Calculated properties

Mg3ZnO4(11-20) surface (space group #156), 6.6 Å thick film by r²SCAN+D4 → CBM depth below vacuum 2.89 eV
VRuO4(010) surface (space group #14), 7.1 Å thick film by SevenNet-0 (machine-learned potential) → surface formation energy 1.03 J m-2
Hf2Ag (space group I4/mmm), (001) surface, 5.9 Å film by GGA-PBE → calculated band gap 0.00 eV
TaNbN2 (space group P-6m2), (11-20) surface, 8.9 Å film by DFT-LDA → E_vac − EF 3.91 eV
In2SeS (space group #186) by HSE06@PBE → calculated smallest valence-to-conduction band gap at the same k-point 1.305 eV
ZrSi2-type HfSi2(001) surface, 9.1 Å thick film by GGA-PBEsol → E_vac − EF 4.38 eV; vs experiment: HfSi2 (Cmcm): work function 4.51 eV (298 K)
InAl3O6 (space group #146), Sn on the In site (Sn(In)), 1-in-4 replacement by PBE+D3(BJ) → total spin magnetic moment of the cell 0.926 Bohr magnetons, largest atomic spin magnetic moment 0.313 Bohr magnetons
TiWV2Ge8 (space group #21) by GGA-PBE → D_calc 8.198 g/cm³, mean nearest-neighbour distance 2.593 Å, unit-cell parameter a 8.619 Å, b lattice parameter 8.715 Å, unit-cell parameter c 4.932 Å, mean nearest-neighbour (NN) distance of titanium for a coordination number of 10 2.758 Å
Sn3SiO8 (space group #65), neutral O self-interstitial (O(i)), 24 atoms per supercell, pure elements as reference by MACE-MPA-0 (machine-learned potential) → defect formation energy 2.24 eV
FeNiB2(010) surface (space group #38), 7.0 Å thick film by DFT-LDA → mean nearest-neighbour distance 1.910 Å, separation of the film's two opposite outermost atomic planes 5.571 Å, smallest interatomic separation 1.758 Å
Ti2NbC3 (space group #71) by r²SCAN → calculated band gap 0.00 eV
ZrTiSi2O8 (space group #115) by LAK → atomic volume 22.0 Å³/atom